r2SCAN on r2SCAN+rVV10 geometries run on a free-standing (101) film of 6 cation layers cut from tetragonal (P42/nmc) Hf0.5Zr0.5O2, indexed on a 3.6 × 3.6 × 5.2 Å cell, Hf and Zr in alternate planes, 1×2 cell, bare, doped with 2 Y for Hf and 1 O vacancy per 90 Å² cell, dopants in the outermost cation layer at the face with the lower vacuum level before doping (remark: not checked against measurements; the doped film is only metastable) finished: dissolution energy of bixbyite Y2O3 with displaced host cations forming monoclinic HfO2 = -1.021 eV per Y, doping-induced change in the vacuum-level step (face with the higher undoped vacuum level minus face with the lower) = 0.38 eV